When NiSb3(PO4)6 (space group R3) is calculated with r²SCAN+U, the magnetic moment is 0.09 μB per atom.

When BaY2MnS5 (space group I4/mcm) is calculated with r2SCAN, the sulfur 3p band centre (filled states only, valence band top at zero) is -2.54 eV.

We ran r²SCAN+U on CsBa2NpO5 (space group Immm) and found that its magnitude of e²qQ/h at the Ba site is 53.1 MHz and its frequency of the uppermost Ba NQR line is 27.9 MHz.

When Cu2AgAu2 (space group P4/mbm) is calculated with r2SCAN, the Fermi-level DOS including spin-orbit effects is 0.29 per eV per atom.

When Zr4CoAl (space group P4/mcc) is calculated with r2SCAN, the N(E_F) is 1.10 per eV per atom.

When C30H28S2 (space group P-1) is calculated with r²SCAN+rVV10, the effective mass of electrons is 8.10 m_0.

We ran r2SCAN on Rb3ReH8 (space group I-42m) and found that its minimum Re–H interatomic distance is 1.70 angstrom and its minimum Rb–H interatomic distance is 2.76 angstrom.

When Tl4HgF4 (space group I4/m) is calculated with r²SCAN+rVV10, the effective mass of electrons is 0.36 m_0.

We ran r2SCAN on Ba5MgAg4 (space group P4/mmm) and found that its N(E_F) is 0.92 per eV per atom.

We ran r²SCAN+U+rVV10 on MoOF2 (space group Immm) and found that its 4d orbital population per Mo atom (occupied states) is 3.6, its band center ε_4d − E_F of occupied Mo states is -4.87 eV, its 2p orbital population per O atom (occupied states) is 4.8, its band center ε_2p − E_F of occupied O states is -4.62 eV, its 2p orbital population per F atom (occupied states) is 5.6 and its band center ε_2p − E_F of occupied F states is -6.42 eV.

When Y4Rh7Ge6 (space group Im-3m) is calculated with r2SCAN, the minimum Rh–Ge interatomic distance is 2.56 angstrom and the minimum Y–Rh interatomic distance is 2.95 angstrom.

We ran r2SCAN on SrPt2GaSi (space group P4/nmm) and found that its average net Bader charge per Sr atom is 1.42 e, its average net Bader charge per Pt atom is -1.37 e, its average net Bader charge per Ga atom is 0.43 e and its average net Bader charge per Si atom is 0.89 e.

When TlCu2IBr2 (space group P21/m) is calculated with r²SCAN with spin–orbit coupling, the magnitude of the valence-band spin splitting is 0.00 meV, the linear-in-k valence-band spin-splitting parameter is 0.00 eV Å, the CB spin splitting is 0.00 meV and the spin-splitting coefficient α for conduction electrons is 0.00 eV Å.

We ran r2SCAN on La2Pd3AgAl4 (space group P-4m2) and found that its unscreened plasma frequency is 4.30 eV, its root-mean-square Fermi velocity is 4.45 ×10⁵ m/s, its λ × ρ_0 is 12.5 ×10⁻¹⁶ Ω m², its lowest plasma frequency ω_p is 3.09 eV, its maximum plasma frequency is 4.79 eV and its resistivity–mean free path product along the best axis is 9.86 ×10⁻¹⁶ Ω m².

When Hf2ON2 (space group P1) is calculated with r2SCAN, the hole effective mass at 4° from the c* axis is 1.1 m_0, the hole mass m_h at 6° off the b-axis is 1.4 m_0 and the m_h at 5° to [100] is 5.7 m_0.

We ran r²SCAN+rVV10 on C5H9EuN2O8 (space group C2221) and found that its fully spin-polarised energy range at the top of the valence band is 0.36 eV and its absolute difference between majority- and minority-spin CBM energies is 3.85 eV.

When Na4Sr2SiP4 (space group Cc) is calculated with r²SCAN shifted to the HSE06 gap, the calculated absorption edge offset above E_g is 0.21 eV, the photon energy hν at the 10 per micron onset of direct absorption is 2.84 eV, the direct contribution to the absorption coefficient at 589 nm is 3.2 per μm and the ideal solar cell efficiency for a 0.5 μm thick absorber with direct absorption only is 24.0 %.

We ran r²SCAN+rVV10 on Y5Te6 (space group C2/m) and found that its stiffness coefficient c46 is 18.1 GPa.

We ran r2SCAN on Mg3IrAg2In3 (space group P-62m) and found that its minimum Mg–Ir interatomic distance is 2.66 angstrom, its minimum Ir–In interatomic distance is 2.88 angstrom and its minimum Mg–Ag interatomic distance is 2.92 angstrom.

We ran r²SCAN+rVV10 on bismuth diselenide (space group C2/m) and found that its B/G is 2.04, its longitudinal wave velocity is 2.65 km s⁻¹, its shear wave velocity is 1.44 km s⁻¹, its average sound velocity is 1.61 km s⁻¹, its Debye temperature (Θ_D) is 158 K and its minimal lattice thermal conductivity (k_min) is 0.34 W/(m K).

We ran r²SCAN+rVV10 on KTl2CdCl5 (space group Immm) and found that its E(VB) − E(VB−1) is 0.61 eV.

We ran r²SCAN+rVV10 shifted to the HSE06 gap on KCuPu2Te4 (space group Cmcm) and found that its calculated absorption edge offset above E_g is 0.31 eV, its photon energy hν at the 10 per micron onset of direct absorption is 1.68 eV, its direct contribution to the absorption coefficient at 589 nm is 14 per μm and its ideal solar cell efficiency for a 0.5 μm thick absorber with direct absorption only is 24.1 %.

We ran r²SCAN+U on CoRhF6 (space group C2) and found that its stiffness coefficient c44 is 54.5 GPa, its stiffness coefficient c55 is 54.0 GPa, its stiffness coefficient c66 is 28.4 GPa, its stiffness coefficient c15 is -3.6 GPa, its stiffness coefficient c25 is 7.5 GPa and its stiffness coefficient c35 is 1.4 GPa.

We ran r²SCAN+rVV10 on La5Bi4Te (space group Immm) and found that its imaginary part of the interband dielectric function at 3 eV is 11 and its imaginary part of the interband dielectric function at 5 eV is 10.

When Ca2Ni12P7 (space group P-6) is calculated with r2SCAN, the spectral reflectance R(λ) at 450 nm is 40 %, the spectral reflectance R(λ) at 550 nm is 50 %, the spectral reflectance R(λ) at 633 nm is 53 % and the spectral reflectance R(λ) at 650 nm is 53 %.

When Sc4Mg3Ga (space group P4/mmm) is calculated with r2SCAN, the logarithmic volume derivative of the magnetic moment is 1.96 and the B is 56.8 GPa.

When Y2NiZn3 (space group Pmm2) is calculated with r2SCAN, the abs. cross section per particle volume (small sphere in water, 400–700 nm) is 31 μm²/μm³ and the abs. cross section per particle volume (small sphere in water, 700–1350 nm) is 4.1 μm²/μm³.

We ran r2SCAN on LiNpS2 (space group I41/amd) and found that its absolute local spin moment on Np including SOC is 3.48 Bohr magnetons and its net μ_spin (SOC) is 3.87 μB per formula unit.

We ran r2SCAN on Mg7Zn5 (space group C2/m) and found that its Zn 3d PDOS at E_F (states/eV/Zn atom) is 0.005.

We ran r²SCAN+rVV10 on Sc2PTe2 (space group R-3m) and found that its imaginary part of the interband dielectric function at 3 eV is 10 and its imaginary part of the interband dielectric function at 5 eV is 6.3.

When CsMnInF6 (space group Imma) is calculated with r²SCAN+U, the m_h* (∥ a) is 16 m_0.

We ran r2SCAN on Ir2ZrSn (space group P63/mmc) and found that its volume is 18.2 Å3/atom.